Computed values

Crystal & Space group & Method & Remark & Mean distance from the Ag site to its 6 nearest neighbours [Å] \\
\hline
Ag2TiCrS4 & P2/m & r2SCAN & doubtful & 3.109 \\